Compound	Symmetry	System	Method	Remark	Surface energy [J/m²]
alpha-cristobalite-like carbon dioxide	-	(101)-oriented surface, 9.9 Å thick film	DFT-LDA	doubtful: it includes the strain energy of another functional's geometry	0.19
double perovskite MgLa$_{2}$TiO$_{6}$	-	(010)-oriented surface, 5.6 Å thick film	PET-OMAD-S+D3(BJ) (machine-learned potential)	-	1.28
HfO2	P42/nmc	(100) surface, 14.4 Å film	rev-vdW-DF2	doubtful: it includes the strain energy of another functional's geometry	1.43
Ru	Fm-3m	(110) surface, 9.4 Å film	SevenNet-0 (machine-learned potential)	-	3.33
TaWGe$_{4}$	Cmmm, orthorhombic	(100)-oriented surface, 9.4 Å thick film	GGA-PBEsol	-	2.01
monoclinic copper(II) fluoride	-	(001)-oriented surface, 4.7 Å thick film	RPBE	doubtful: it includes the strain energy of another functional's geometry	0.38
RuAs (ruthenium arsenide)	Pnma, orthorhombic	(001)-oriented surface, 12.7 Å thick film	r2SCAN meta-GGA	-	1.55
NiCuIn	P3m1, trigonal	(11-20)-oriented surface, 4.3 Å thick film	PET-OMat-S (machine-learned potential)	-	0.99
cubic scandium dodecaboride	-	(001)-oriented surface, 7.4 Å thick film	PET-MAD-S 1.6 (machine-learned potential)	-	3.83
TiRuSi	Pnma	(001) surface, 10.9 Å film	r2SCAN meta-GGA	doubtful: it includes the strain energy of another functional's geometry	2.61
YTiGe	P4/nmm, tetragonal	(100)-oriented surface, 6.0 Å thick film	GGA-PBEsol	-	1.76
ordered PtGe$_{0.5}$Si$_{0.5}$	Pmc2$_{1}$, orthorhombic	(010)-oriented surface, 6.1 Å thick film	DFT-LDA	doubtful: it includes the strain energy of another functional's geometry	2.11
MoGe2	Pnma	(001) surface, 17.1 Å film	GGA-PBE	doubtful: it includes the strain energy of another functional's geometry	2.17
Hf$_{2}$Zr$_{2}$CN$_{3}$	R3m, rhombohedral	(11-20)-oriented surface, 8.1 Å thick film	GGA-PBEsol	-	3.14
ZrPtSi	F-43m, cubic	(110)-oriented surface, 10.7 Å thick film	DFT-LDA	doubtful: it includes the strain energy of another functional's geometry	2.28
PdNiIn$_{3}$	P3m1, trigonal	(11-20)-oriented surface, 4.4 Å thick film	r2SCAN meta-GGA	doubtful: it includes the strain energy of another functional's geometry	0.95
Bi$_{2}$O$_{2}$Se (bismuth oxyselenide)	I4/mmm, tetragonal	(101)-oriented surface, 11.1 Å thick film	PBE+D3(BJ)	doubtful: it includes the strain energy of another functional's geometry	0.84
Mg$_{2}$Sc	P6$_{3}$/mmc, hexagonal	(10-10)-oriented surface, 5.5 Å thick film	GGA-PBEsol	-	0.92
Ga$_{2}$AlP$_{2}$Sb	I-4m2, tetragonal	(100)-oriented surface, 4.1 Å thick film	GGA-PBEsol	doubtful: it includes the strain energy of another functional's geometry	0.61
NiCu$_{2}$Al$_{3}$	P-3m1, trigonal	(10-10)-oriented surface, 14.3 Å thick film	GGA-PBE	doubtful: it includes the strain energy of another functional's geometry	1.29
NaTl-type LiZn	Fd-3m, cubic	(111)-oriented surface, 10.7 Å thick film	PET-OMat-S (machine-learned potential)	-	0.65
Sn$_{3}$Ge$_{3}$SeS$_{2}$Te$_{3}$	Cm, monoclinic	(010)-oriented surface, 12.4 Å thick film	PET-OMAD-S (machine-learned potential)	-	0.29
TiMoPt$_{2}$Ni$_{2}$	Cm, monoclinic	(010)-oriented surface, 4.1 Å thick film	MACE-MPA-0 (machine-learned potential)	-	2.11
HgLi$_{3}$	Fm-3m, cubic	(110)-oriented surface, 4.6 Å thick film	r2SCAN meta-GGA	doubtful: it includes the strain energy of another functional's geometry	0.60